Computed values

A cadmium self-interstitial (Cd(i)) in monoclinic Ca9CdO10 in C2/m was studied in hybrid DFT (HSE06) (remark: further charges may be stable), where its charge-state transition level (2+/+) referenced to the VBM equals 4.32 eV, its charge-state transition level (2+/+) under the CBM equals 0.77 eV, its charge-state transition level (+/0) referenced to the VBM equals 4.38 eV and its charge-state transition level (+/0) under the CBM equals 0.71 eV. A lanthanum vacancy adjacent to a substitutional silicon impurity at the lanthanum site (V(La)–Si(La)) in A-lanthanum oxide was studied in PBE0 (remark: the host may rearrange around Si_La–v_La(+1); the host may rearrange around Si_La–v_La(0); Si_La–v_La can rearrange into a lower defect), where its metastable charge-state transition level (+/0) referenced to the VBM equals 1.75 eV. Within hybrid DFT (HSE06), hydrogen at an interstitial site adjacent to a substitutional arsenic impurity at the silicon site (H(i)–As(Si)) in zinc-blende SiGe (an ordered alloy) (remark: As_Si–H_i(0) can rearrange into a lower defect; As_Si–H_i can rearrange into a lower defect; shallow levels aren't counted) is found to have a lowest stable charge state of 0 e. The (311) surface of cubic Ti7SiN8 in Fm-3m (outermost layer 2 N (out of 3 N), subsurface 4 Ti) was studied in DFT (r2SCAN), where its E_vac − EF equals 3.69 eV.